According to ωB97M-V with measured sublimation enthalpies and rev-vdW-DF2's formation energy of the solid, the deposition of MoSi₂(s) from MoBr₄(g) and 4/3 Si₃H₈(g), releasing 2 SiBr₂(g) and 16/3 H₂(g) (remark: this method missed its lab check) has a ΔrH(298 K) of -2.64 eV.
According to transition-state theory on rev-vdW-DF2//r²SCAN+rVV10, bis(ethylcyclopentadienyl)ruthenium adsorbed on a full inhibitor layer of acetic acid (bound by AcOH + NH2* → C2H3O2* + NH3; 4.3 per nm²) on amorphous Si₃N₄ surface with 4.3 NH₂ nm⁻² and 4.3 NH nm⁻² (cell footprint 1.16 nm², gas pressure set to 10 Pa) (remark: not checked against measurements; one patch of a glass that a learned potential made; the slab has a lower form; with estimated vibrations) has a log10(θ) at adsorption-desorption equilibrium for the intact molecule, 250 °C, reactions ignored of -8.7.
At the ωB97M-V//ωB97X-D3(BJ) level, the gas-phase dissociative electron attachment e⁻ + Ti(NH2)3(NMe2) → Ti(NH2)3 + NMe2⁻ (remark: not checked against measurements) shows a thermochemical threshold at 0 K of 2.58 eV.
According to r²SCAN+rVV10//rev-vdW-DF2, the surface reaction CH₂C(C)O_ads → CH₂_ads + CCO_ads over Ru(0001) (remark: the same calculation in rev-vdW-DF2 missed its lab check) has an Ea from the adsorbed reactant of 0.63 eV.